DFT results

| formula | symmetry | case | method | remark | result |
|---|---|---|---|---|---|
| GeSi₃O₈ | C2 | +2.4% uniaxial strain along [010] | AM05 | - | strain energy per atom 1.219 meV/atom; uniaxial stress (tension positive) 1.207 GPa |
| SnGeO₄ | Cmmm | -2% biaxial strain in the (001) plane | DFT-PBEsol | - | strain energy per atom 9.906 meV/atom; direction-averaged in-plane stress σip (positive for tension) -7.186 GPa |
| Ge2N2O | Cmc21 | +1.5% biaxial strain in the (001) plane, other dimensions held | DFT-PBE | - | strain energy per atom 3.442 meV/atom; direction-averaged in-plane stress σip (positive for tension) 3.000 GPa |
| SnSiO₄ | P2₁/c | +1.2% biaxial strain in the (001) plane | rigid-ion Morse (force field) | - | strain energy per atom 3.930 meV/atom; direction-averaged in-plane stress σip (positive for tension) 5.030 GPa |
| KSrCO₃F | P6̄m2 | +1.5% uniaxial strain along [0001] | PBE+D3(BJ)-ATM | - | strain energy per atom 1.024 meV/atom; uniaxial stress (tension positive) 1.318 GPa |
| ilmenite-type LiNbO₃ | R3̄ | +2.4% biaxial strain in the (10-10) plane | DFT-PBEsol | - | strain energy per atom 4.892 meV/atom; direction-averaged in-plane stress σip (positive for tension) 3.185 GPa |
| Ti₃TaCo₁₂ | R3̄m | +2.4% biaxial strain in the (0001) plane, other dimensions held | MACE-MPA-0 (machine-learned potential) | - | strain energy per atom 19.52 meV/atom; direction-averaged in-plane stress σip (positive for tension) 10.44 GPa |
| pyrargyrite Ag₃SbS₃ | - | +2.4% biaxial strain in the (0001) plane, other dimensions held | PET-OMat-S+D3(BJ) (machine-learned potential) | - | strain energy per atom 5.726 meV/atom; direction-averaged in-plane stress σip (positive for tension) 1.678 GPa |
| TaTe₂ | - | 2D slab, +1.5% biaxial strain in its plane | CHGNet 0.3.0 (machine-learned potential) | - | strain energy per atom 1.699 meV/atom; mean in-plane 2D stress (positive = tensile) 0.307 N/m |
| InGaO₃ II | - | +1.5% uniaxial strain along [0001] | DFT-PBEsol | - | strain energy per atom 1.365 meV/atom; uniaxial stress (tension positive) 2.955 GPa |
| TaVP2 | C2 | +1% biaxial strain in the (001) plane | PET-OMAD-S (machine-learned potential) | - | strain energy per atom 3.787 meV/atom; direction-averaged in-plane stress σip (positive for tension) 4.152 GPa |
| SiGe7 | P3m1 | -4.5% uniaxial strain along [0001] | DFT (LDA) | doubtful | strain energy per atom 21.99 meV/atom |